Computed values

[r2SCAN] α-quartz silicon dioxide [P3_221], S atom occupying an O lattice site next to an Al atom occupying a Si lattice site, charge +3, C1 symmetry, atom: the defect's S, with 2 O as neighbours (remark: the structure may be metastable in r2SCAN): largest eigenvalue of the on-site force-constant matrix (all other atoms held fixed) = 38.2 eV/Å², on-site force constant along the intermediate principal axis (all other atoms fixed) = 16.3 eV/Å², on-site IFC (softest axis, other atoms fixed) = 9.32 eV/Å²
[r2SCAN] cubic scandia, N atom occupying an O lattice site next to an Al atom occupying a Sc lattice site, charge 0, C1 symmetry, atom: the defect's N, with 1 Al, 3 Sc and 2 O as neighbours: largest eigenvalue of the on-site force-constant matrix (all other atoms held fixed) = 16.6 eV/Å², on-site force constant along the intermediate principal axis (all other atoms fixed) = 9.50 eV/Å², on-site IFC (softest axis, other atoms fixed) = 8.62 eV/Å²
[r2SCAN] h-boron nitride [P6_3/mmc], interstitial H next to an O atom occupying a N lattice site, at the measured lattice, charge 0, Cs symmetry, atom: the defect's O, with 3 B as neighbours: largest eigenvalue of the on-site force-constant matrix (all other atoms held fixed) = 42.2 eV/Å², on-site force constant along the intermediate principal axis (all other atoms fixed) = 26.5 eV/Å², on-site IFC (softest axis, other atoms fixed) = 9.82 eV/Å²
[r2SCAN] 2H-MoS2 [P63/mmc], N on S's site next to Ta on Mo's site, 2H polytype, at the measured lattice, charge -1, Cs symmetry, atom: the defect's N, with 2 Mo and 1 Ta as neighbours: largest eigenvalue of the on-site force-constant matrix (all other atoms held fixed) = 17.7 eV/Å², on-site force constant along the intermediate principal axis (all other atoms fixed) = 16.5 eV/Å², on-site IFC (softest axis, other atoms fixed) = 13.8 eV/Å²
[r2SCAN] HZO [Pc], N atom occupying an O lattice site next to a Ga atom occupying a Hf lattice site, polar orthorhombic phase, Hf and Zr in alternate (001) planes, charge +1, at a 3-fold site of O, C1 symmetry, atom: the defect's N, with 1 O, 1 Ga and 1 Zr as neighbours: largest eigenvalue of the on-site force-constant matrix (all other atoms held fixed) = 28.5 eV/Å², on-site force constant along the intermediate principal axis (all other atoms fixed) = 19.7 eV/Å², on-site IFC (softest axis, other atoms fixed) = 6.66 eV/Å²
[r2SCAN] monoclinic HfO2 [P21/c], C on O's site next to La on Hf's site, charge +3, at a 3-fold site of O, C1 symmetry, atom: the defect's C, with 2 O and 2 Hf as neighbours: largest eigenvalue of the on-site force-constant matrix (all other atoms held fixed) = 52.0 eV/Å², on-site force constant along the intermediate principal axis (all other atoms fixed) = 44.0 eV/Å², on-site IFC (softest axis, other atoms fixed) = 11.8 eV/Å²
[r2SCAN] zinc-blende GaAs [F-43m], Mg on Ga's site next to O on As's site, charge -2, Cs symmetry, atom: the defect's O, with 2 Ga and 1 Mg as neighbours: largest eigenvalue of the on-site force-constant matrix (all other atoms held fixed) = 15.2 eV/Å², on-site force constant along the intermediate principal axis (all other atoms fixed) = 11.4 eV/Å², on-site IFC (softest axis, other atoms fixed) = 2.66 eV/Å²
[r2SCAN] alpha-gallium(III) nitride, N self-interstitial next to a Fe atom occupying a Ga lattice site, charge 0, Cs symmetry, atom: the defect's N, with 1 N, 1 Fe and 1 Ga as neighbours: largest eigenvalue of the on-site force-constant matrix (all other atoms held fixed) = 55.5 eV/Å², on-site force constant along the intermediate principal axis (all other atoms fixed) = 27.3 eV/Å², on-site IFC (softest axis, other atoms fixed) = 2.79 eV/Å²
[r2SCAN] copper(I) oxide [Pn-3m], Zn atom occupying a Cu lattice site next to a N atom occupying an O lattice site, charge 0, C3v symmetry, atom: the defect's N, with 3 Cu and 1 Zn as neighbours: largest eigenvalue of the on-site force-constant matrix (all other atoms held fixed) = 20.9 eV/Å², on-site force constant along the intermediate principal axis (all other atoms fixed) = 20.8 eV/Å², on-site IFC (softest axis, other atoms fixed) = 20.5 eV/Å²
[r2SCAN] bixbyite yttria, N atom occupying an O lattice site next to a N atom occupying an O lattice site, charge +1, C2 symmetry, atom: the other of the defect's two N, with 1 N and 3 Y as neighbours: largest eigenvalue of the on-site force-constant matrix (all other atoms held fixed) = 31.5 eV/Å², on-site force constant along the intermediate principal axis (all other atoms fixed) = 8.80 eV/Å², on-site IFC (softest axis, other atoms fixed) = 3.89 eV/Å²
[r2SCAN] bixbyite In2O3 [Ia-3], Al on In's site next to N on O's site, charge +2, C1 symmetry, atom: the defect's Al, with 4 O and 1 N as neighbours: largest eigenvalue of the on-site force-constant matrix (all other atoms held fixed) = 23.7 eV/Å², on-site force constant along the intermediate principal axis (all other atoms fixed) = 21.0 eV/Å², on-site IFC (softest axis, other atoms fixed) = 11.8 eV/Å²
[r2SCAN] gallium antimonide-I, interstitial H next to interstitial H, charge 0, C1 but nearly Cs symmetry, atom: one of the defect's two H, with 1 H as neighbours: largest eigenvalue of the on-site force-constant matrix (all other atoms held fixed) = 31.8 eV/Å², on-site force constant along the intermediate principal axis (all other atoms fixed) = 0.72 eV/Å², on-site IFC (softest axis, other atoms fixed) = 0.57 eV/Å², harmonic zero-point energy difference (H minus D) = 51 meV
[r2SCAN] hexagonal lanthana [P-3m1], Sr atom occupying a La lattice site next to a Si atom occupying a La lattice site, charge -2, C1 symmetry, atom: the defect's Si, with 3 O as neighbours (remark: the structure may be metastable in r2SCAN): largest eigenvalue of the on-site force-constant matrix (all other atoms held fixed) = 24.9 eV/Å², on-site force constant along the intermediate principal axis (all other atoms fixed) = 22.6 eV/Å², on-site IFC (softest axis, other atoms fixed) = 12.9 eV/Å²
[r2SCAN] wurtzite aluminum nitride, Zr atom occupying an Al lattice site next to a Si atom occupying an Al lattice site, charge 0, C1 symmetry, atom: the defect's Si, with 4 N as neighbours: largest eigenvalue of the on-site force-constant matrix (all other atoms held fixed) = 37.9 eV/Å², on-site force constant along the intermediate principal axis (all other atoms fixed) = 30.4 eV/Å², on-site IFC (softest axis, other atoms fixed) = 28.0 eV/Å²
[r2SCAN] corundum (aluminum oxide), O self-interstitial next to a Hf atom occupying an Al lattice site, charge -1, C1 symmetry, atom: the defect's O, with 3 Al, 1 Hf and 3 O as neighbours: largest eigenvalue of the on-site force-constant matrix (all other atoms held fixed) = 40.4 eV/Å², on-site force constant along the intermediate principal axis (all other atoms fixed) = 20.0 eV/Å², on-site IFC (softest axis, other atoms fixed) = 16.6 eV/Å²
[r2SCAN] diamond cubic silicon, substitutional S impurity, charge +2, Td symmetry, atom: the defect's S, with 4 Si as neighbours: largest eigenvalue of the on-site force-constant matrix (all other atoms held fixed) = 6.67 eV/Å², on-site force constant along the intermediate principal axis (all other atoms fixed) = 6.67 eV/Å², on-site IFC (softest axis, other atoms fixed) = 6.60 eV/Å²